bare (110) face of tungsten, H2 adsorbed on a full inhibitor layer of pyrrole (bound by pyrrole → C4H4N* + ½ H2; 4.7 per nm²), surface cell area 1.48 nm², p = 10 Pa by transition-state theory on r²SCAN+rVV10 (remark: this method missed its lab check on layers' densities and losses) → log10(θ) at adsorption-desorption equilibrium for the intact molecule, 250 °C, reactions ignored -8.4
amorphous HfO2 with 6.7 OH/nm², (cyclopentadienyl)trimethoxohafnium adsorbed on a full inhibitor layer of acetic acid (bound by AcOH + OH* → C2H3O2* + H2O; 6.7 per nm²), less one molecule per cell,, surface cell area 1.19 nm², p = 10 Pa by transition-state theory on r²SCAN+rVV10 (remark: not checked against measurements; one patch of a glass that a learned potential made; with estimated vibrations) → log10(θ) at adsorption-desorption equilibrium for the intact molecule, 250 °C, reactions ignored -6.6